Al2MgN4Si (space group Pmn2_1) was studied in AFQMC on cohesion (with the RPA's size correction), where its E_coh (AFQMC) equals 5.62 eV/atom and its correlation fraction of the cohesive energy (E_coh^corr/E_coh) equals 35 %.
AuCaCu2O12Tc4 (space group Immm) was studied in r²SCAN+U, where its modulus of rigidity equals 90 GPa and its Young modulus equals 238 GPa.
the lanthanum rhodium aluminum silicide LaRhAl4Si2 (space group I4mm) was studied in r2SCAN, where its bulk modulus B0 equals 100 GPa.
the iron vanadium oxide Fe2VO5 (space group Cc) was studied in r²SCAN+U, where its bulk modulus B0 equals 197 GPa.